First-principles data

HfSe3 (P21/m)
functional: r2SCAN + spin-orbit coupling
remark: The undoped crystal's own electrons and holes change the coefficient by 10 μV/K or more up to 10¹⁹ per cm³ at 600 K and up to 10²⁰ at 900 K, and the second set's often at heavier doping and lower temperature too. Those values, of which some even have their sign reversed, hang on the gap, and on giving electrons and holes the same relaxation time. r2SCAN usually makes a gap too narrow. HSE06 gives these bands a gap of 0.79 eV
intrinsic carrier concentration ni at T = 300 K: 1.2e+16 per cm³
intrinsic carrier concentration ni at T = 600 K: 2.2e+18 per cm³
intrinsic carrier concentration ni at T = 900 K: 1.6e+19 per cm³

Ag2TeSe (Cm)
functional: HSE06 + spin-orbit coupling
intrinsic carrier concentration ni at T = 300 K: 3.6e+20 per cm³
intrinsic carrier concentration ni at T = 600 K: 3.8e+20 per cm³
intrinsic carrier concentration ni at T = 900 K: 4.2e+20 per cm³